[r2SCAN with HSE06 band edges] Zr2Rh–SiGe(100) interface (remark: this method failed its lab check): n-type barrier height = 0.53 eV, p-type barrier height = 0.50 eV
[r2SCAN+rVV10] P42/mnm MgF2(100) on I4/mmm WSi2(001) (remark: this method missed its lab check): bulk static ε_zz of the film material (z along the film normal) = 5.29, bulk ε_∞ of the film material along the surface normal = 1.96